compound & space group & method & remark & result \\
\hline
InGa2P3 & I-4m2 & HSE06@PBE & - & calculated VBM–CBM gap 2.0 eV \\
Ba2SeO & P4/mmm, no. 123 & DFT (PBEsol) & doubtful: the cell and its end members may not have kept one structure & alloy formation enthalpy from the Fm-3m parent compounds BaO and BaSe 314 meV/atom \\